DFT-LDA gives PuB₆ in P4/mmm, No. 123 a magnetization M of 0.0 μB/atom.
DFT (PBEsol) gives wurtzite InAs in P6₃mc, No. 186 (+6.75% shear strain between [0001] and [1-100]) an E_strain of 8.318 meV atom⁻¹ and a τ_shear of 1.407 GPa.